Compound; Space group; Theory; E_form [eV/atom]
Li8SbS6; R-3; r2SCAN; -1.2
triclinic Li5Cr3(PO4)4; No. 1; r2SCAN+U; -2.5
rhombohedral ordered Sr0.75Ca0.25Ir2; No. 160; r2SCAN; -0.4
monoclinic Li3NpPu2S6; No. 12; r2SCAN; -1.9
orthorhombic Nb3RhN; No. 63; r2SCAN; -0.7
hexagonal Hf5Co3; No. 193; r2SCAN; -0.2
triclinic C7H13Br3OTe; No. 2; r2SCAN+rVV10; -0.2
C7H3Cl2NO; P-1; r2SCAN+rVV10; -0.1
rhombohedral NbCo4Ga3; No. 166; r2SCAN; -0.2
tetragonal La2Ni4GeP3; No. 115; r2SCAN; -1.0
monoclinic Cr6C3N; No. 12; r2SCAN; -0.1
hexagonal CaFe2Ni3; No. 191; r2SCAN; -0.1
orthorhombic NiPd2B; No. 51; r2SCAN; -0.2
tetragonal Rb2CuCl2F2; No. 139; r2SCAN+U; -2.1
orthorhombic Pb2YUO8; No. 65; r2SCAN; -2.3
NiIr; C2/m; r2SCAN; 0.0